First-principles data

At the r2SCAN meta-GGA level, an In atom (bonded to 6 O; 3.02 Å from the defect) at interstitial H (charge -1; as a hydroxyl; nearest metals Zn at 2.3 Å, In at 2.5 Å, In at 2.6 Å, In at 3.0 Å and Ga at 3.5 Å) in low-density amorphous InGaZnO4 (5.53 g/cm³) (remark: not checked against measurements; a learned potential made the glass; metals trap two of the electrons, and in HSE06 such forms are almost never as stable as charge +1; includes a lasting rearrangement of the glass; without the cell's charged background, about 0.2 eV higher per unit of positive charge; with the core hole its sign may differ) shows an initial-state indium 1s core-electron binding energy minus its mean value in the film without defects of 0.26 eV and an initial-state In 1s core-level binding energy shift relative to the same atom in the defect-free structure of -0.11 eV.